Calculated properties

Calculations on an isolated neutral Ar–Hg atom pair (lowest electronic state found, positive if the Hg end is positive) with scalar-relativistic r2SCAN yield a dipole moment with the atoms 2.2 Å apart of -2.53 D, a dipole moment with the atoms 2.4 Å apart of -1.89 D, a dipole moment with the atoms 2.6 Å apart of -1.36 D, a dipole moment with the atoms 2.8 Å apart of -0.94 D, a dipole moment with the atoms 3 Å apart of -0.63 D and a dipole moment with the atoms 3.25 Å apart of -0.37 D.
With ωB97M-V without VV10//ωB97X-D3(BJ), we obtain for gaseous InH2(NH2) (name: amidodihydridoindium) a permanent dipole moment (PDM) of 0.28 D.
With ωB97X-D3(BJ), we obtain for gaseous MoH(cyclo[CH2CHCHCHCHCHCH])(cyclo[NSiH2NHSiH2])(CO)2 an electric dipole magnitude of 4.18 D.
With PBE0-D3(BJ), we obtain for gaseous MnH(CO)5 a dipole moment of the molecule, μ of 0.11 D, a HOMO energy, E_HOMO of -7.88 eV, a calculated E_gap (HOMO-LUMO) of 6.81 eV, an E_ZPE of 134.8 kJ/mol, a standard absolute molar entropy, 298 K of 431 J/(mol K) and a harmonic ν̃ of the most intense IR band of 2123 cm-1.
Calculations on an isolated neutral Ni–Sr atom pair (lowest electronic state found, positive if the Sr end is positive) with scalar-relativistic r2SCAN yield a dipole moment with the atoms 2 Å apart of 4.66 D.
Calculations on gaseous Mo(C4H6)(CO)4 (name: (butadiene)tetracarbonylmolybdenum) with ωB97M-V without VV10//ωB97X-D3(BJ) yield a permanent dipole moment (PDM) of 3.01 D.
With rev-vdW-DF2, we obtain for gaseous YC12H42N3Si6, the monomer of Y2(C4H14NSi2)6 (C4H14NSi2 has SMILES C[SiH](C)[N-][SiH](C)C) (from the crystal with space group P-1, 2 formula units per primitive cell) a magnitude of the molecular dipole of 2.62 D and a lowest normal-mode frequency (harmonic) of 19 cm-1.
With PBE0-D3(BJ), we obtain for gaseous LuI3 a dipole moment of the molecule, μ of 0.00 D, a HOMO energy, E_HOMO of -7.73 eV, a calculated E_gap (HOMO-LUMO) of 4.86 eV, an E_ZPE of 3.9 kJ/mol, a standard absolute molar entropy, 298 K of 394 J/(mol K) and a harmonic ν̃ of the most intense IR band of 203 cm-1.
With scalar-relativistic r2SCAN, we obtain for an isolated neutral Ar–Hf atom pair (lowest electronic state found, positive if the Hf end is positive) a dipole moment with the atoms 2.2 Å apart of -2.83 D, a dipole moment with the atoms 2.4 Å apart of -2.79 D, a dipole moment with the atoms 2.6 Å apart of -2.10 D, a dipole moment with the atoms 2.8 Å apart of -1.69 D, a dipole moment with the atoms 3 Å apart of -1.29 D and a dipole moment with the atoms 3.25 Å apart of -0.87 D.
Calculations on gaseous [AlMe2(OtBu)]2 with PBE0-D3(BJ) yield a dipole moment of the molecule, μ of 0.01 D, a HOMO energy, E_HOMO of -6.85 eV, a calculated E_gap (HOMO-LUMO) of 6.53 eV, an E_ZPE of 1045.1 kJ/mol, a standard absolute molar entropy, 298 K of 670 J/(mol K) and a harmonic ν̃ of the most intense IR band of 970 cm-1.
With PBE0-D3(BJ), we obtain for gaseous Ru(CO)4(CNMe) (CNMe: methyl isocyanide) a dipole moment of the molecule, μ of 5.84 D, a HOMO energy, E_HOMO of -6.37 eV, a calculated E_gap (HOMO-LUMO) of 5.63 eV, an E_ZPE of 212.1 kJ/mol, a standard absolute molar entropy, 298 K of 503 J/(mol K) and a harmonic ν̃ of the most intense IR band of 2075 cm-1.
With scalar-relativistic r2SCAN, we obtain for an isolated pair of neutral Mg and Mn atoms (lowest electronic state found, positive if the Mn end is positive) a dipole moment with the atoms 0.45 Å apart of 3.42 D, a dipole moment with the atoms 0.5 Å apart of 2.72 D, a dipole moment with the atoms 0.6 Å apart of 1.56 D, a dipole moment with the atoms 0.7 Å apart of 0.54 D, a dipole moment with the atoms 0.8 Å apart of -0.55 D and a dipole moment with the atoms 0.9 Å apart of -1.26 D.
With ωB97M-V without VV10//ωB97X-D3(BJ), we obtain for gaseous InCpMe2 (name: (cyclopentadienyl)dimethylindium) a permanent dipole moment (PDM) of 1.74 D.
With rev-vdW-DF2, we obtain for gaseous Rh(C13H19)(cod) (C13H19 has SMILES C=C(C)[CH-]C1=CCC2CC1C2(C)C) (from the crystal with space group P21, 4 formula units per primitive cell, hypothetical packing copied from the Ir analogue) a magnitude of the molecular dipole of 0.86 D and a mean bond length ⟨d(Rh–C)⟩ of 2.219 angstrom.
Calculations on gaseous MoHCl4 (name: tetrachlorohydridomolybdenum) with ωB97M-V without VV10//ωB97X-D3(BJ) yield a permanent dipole moment (PDM) of 0.10 D.
Calculations on gaseous RuO3(NHSi(NH2)3)(OH) with ωB97X-D3(BJ) (remark: a species has a lower, rearranged form) yield an electric dipole magnitude of 3.09 D.
Calculations on an isolated neutral Be–Os atom pair (lowest electronic state found, positive if the Os end is positive) with scalar-relativistic r2SCAN yield a dipole moment with the atoms 0.45 Å apart of 1.75 D, a dipole moment with the atoms 0.5 Å apart of 1.93 D, a dipole moment with the atoms 0.6 Å apart of 2.32 D, a dipole moment with the atoms 0.7 Å apart of 2.55 D, a dipole moment with the atoms 0.8 Å apart of 2.58 D and a dipole moment with the atoms 0.9 Å apart of 2.48 D.
Calculations on gaseous [Ag(OMe)]2 with PBE0-D3(BJ) yield a dipole moment of the molecule, μ of 0.00 D, a HOMO energy, E_HOMO of -6.17 eV, a calculated E_gap (HOMO-LUMO) of 3.96 eV, an E_ZPE of 214.6 kJ/mol, a standard absolute molar entropy, 298 K of 426 J/(mol K) and a harmonic ν̃ of the most intense IR band of 1117 cm-1.
Calculations on an isolated neutral Na–Kr atom pair (lowest electronic state found, positive if the Kr end is positive) with scalar-relativistic r2SCAN yield a dipole moment with the atoms 1.8 Å apart of 2.88 D, a dipole moment with the atoms 2 Å apart of 3.03 D, a dipole moment with the atoms 2.2 Å apart of 3.03 D, a dipole moment with the atoms 2.4 Å apart of 2.88 D, a dipole moment with the atoms 2.6 Å apart of 2.61 D and a dipole moment with the atoms 2.8 Å apart of 2.27 D.
With scalar-relativistic r2SCAN, we obtain for an isolated pair of neutral B and Fe atoms (lowest electronic state found, positive if the Fe end is positive) a dipole moment with the atoms 0.8 Å apart of 0.35 D, a dipole moment with the atoms 0.9 Å apart of 1.24 D, a dipole moment with the atoms 1 Å apart of 2.37 D, a dipole moment with the atoms 1.1 Å apart of 2.99 D, a dipole moment with the atoms 1.2 Å apart of 3.40 D and a dipole moment with the atoms 1.3 Å apart of 3.70 D.
Calculations on an isolated pair of neutral Ag and Pb atoms (lowest electronic state found, positive if the Pb end is positive) with scalar-relativistic r2SCAN yield a dipole moment with the atoms 1.5 Å apart of 0.24 D, a dipole moment with the atoms 1.6 Å apart of -0.07 D, a dipole moment with the atoms 1.8 Å apart of 0.14 D, a dipole moment with the atoms 2 Å apart of -0.09 D, a dipole moment with the atoms 2.2 Å apart of -0.15 D and a dipole moment with the atoms 2.4 Å apart of -0.08 D.
Calculations on gaseous PMe2(nPr) with PBE0-D3(BJ) yield a dipole moment of the molecule, μ of 1.26 D, a HOMO energy, E_HOMO of -6.29 eV, a calculated E_gap (HOMO-LUMO) of 6.13 eV, an E_ZPE of 445.8 kJ/mol, a standard absolute molar entropy, 298 K of 389 J/(mol K) and a harmonic ν̃ of the most intense IR band of 3118 cm-1.
With rev-vdW-DF2, we obtain for gaseous Cu(thd)2 (from the crystal with space group P21/c, 2 formula units per primitive cell) a magnitude of the molecular dipole of 0.18 D, a lowest normal-mode frequency (harmonic) of 5 cm-1 and a mean bond length ⟨d(Cu–O)⟩ of 1.922 angstrom.
Calculations on gaseous [SrCl2]2 with PBE0-D3(BJ) yield a dipole moment of the molecule, μ of 12.46 D, a HOMO energy, E_HOMO of -7.27 eV, a calculated E_gap (HOMO-LUMO) of 5.12 eV, an E_ZPE of 11.3 kJ/mol, a standard absolute molar entropy, 298 K of 438 J/(mol K) and a harmonic ν̃ of the most intense IR band of 247 cm-1.